DFT results

optB88-vdW//r²SCAN+rVV10 gives the reaction RuEt(CO)2* + H2 → RuH(CO)2* + C2H6 on amorphous HfO2 with 6.7 OH per nm², carrying the product of O-H* + RuCpEt(CO)2 → O-RuEt(CO)2* + CpH (lateral cell area: 1.19 nm²) (remark: not checked against measurements; one patch of a glass that a learned potential made; the precursor's own reaction is doubtful) a transition-state energy (relative to the separated reactants) of 0.58 eV, a largest barrier from a minimum on the path itself of 0.30 eV, a reaction energy (from the separated reactants to the adsorbed products) of -0.53 eV and a reaction energy (from the separated reactants to the separated products) of -0.54 eV.